- orthorhombic P2S3 (Pmn21): r²SCAN+rVV10 vibrational free energy (50 K) 49 meV/atom, vibrational free energy (100 K) 46 meV/atom, vibrational free energy (200 K) 32 meV/atom, vibrational free energy (298 K) 9 meV/atom, vibrational free energy (600 K) -100 meV/atom, vibrational free energy (1000 K) -302 meV/atom
- BaSrMn2O5 (P4/mmm): r²SCAN+U vibrational free energy (50 K) 56 meV/atom, vibrational free energy (100 K) 55 meV/atom, vibrational free energy (200 K) 45 meV/atom, vibrational free energy (298 K) 27 meV/atom, vibrational free energy (600 K) -68 meV/atom, vibrational free energy (1000 K) -249 meV/atom
- modified spinel Zn2SiO4: DFT-r2SCAN vibrational free energy (50 K) 76 meV/atom, vibrational free energy (100 K) 75 meV/atom, vibrational free energy (200 K) 67 meV/atom, vibrational free energy (298 K) 52 meV/atom, vibrational free energy (600 K) -27 meV/atom, vibrational free energy (1000 K) -186 meV/atom
- Y6CrSi2S14 (P1): DFT-r2SCAN vibrational free energy (50 K) 42 meV/atom, vibrational free energy (100 K) 40 meV/atom, vibrational free energy (200 K) 25 meV/atom, vibrational free energy (298 K) 1 meV/atom, vibrational free energy (600 K) -113 meV/atom, vibrational free energy (1000 K) -323 meV/atom
- trigonal BaCoRuO6 (barium cobalt ruthenium oxide) (P312): r²SCAN+U vibrational free energy (50 K) 69 meV/atom, vibrational free energy (100 K) 67 meV/atom, vibrational free energy (200 K) 57 meV/atom, vibrational free energy (298 K) 40 meV/atom, vibrational free energy (600 K) -47 meV/atom, vibrational free energy (1000 K) -218 meV/atom
- triclinic Rb2AgAsS4 (P-1): r²SCAN+rVV10 vibrational free energy (50 K) 29 meV/atom, vibrational free energy (100 K) 22 meV/atom, vibrational free energy (200 K) -3 meV/atom, vibrational free energy (298 K) -39 meV/atom, vibrational free energy (600 K) -191 meV/atom, vibrational free energy (1000 K) -452 meV/atom
- MgZnSe2 (I-42d): r²SCAN+rVV10 vibrational free energy (50 K) 32 meV/atom, vibrational free energy (100 K) 27 meV/atom, vibrational free energy (200 K) 8 meV/atom, vibrational free energy (298 K) -23 meV/atom, vibrational free energy (600 K) -159 meV/atom, vibrational free energy (1000 K) -398 meV/atom
- triclinic BaCdP2O7 (P-1): DFT-r2SCAN vibrational free energy (50 K) 84 meV/atom, vibrational free energy (100 K) 82 meV/atom, vibrational free energy (200 K) 71 meV/atom, vibrational free energy (298 K) 54 meV/atom, vibrational free energy (600 K) -32 meV/atom, vibrational free energy (1000 K) -198 meV/atom